rhodium metal in Fm3̄m, cubic, cleavage along a (111) plane decorated with B interstitials, 4.0 B atoms/nm² (1 per 4 primitive surface cells), charge-neutral supercell, cleaved between atomic layers 2.19 Å apart / PBEsol on rescaled r2SCAN geometries (remark: not checked against measurements; may be of another magnetic state) / change in unrelaxed cleavage energy per B atom with respect to the pristine crystal 0.07 eV / maximum traction under rigid separation (estimated at the r2SCAN peak-traction opening) 36.8 GPa / relative change in maximum cleavage stress with respect to the pristine crystal, estimated at the separation where the r²SCAN traction peaks -2.8 %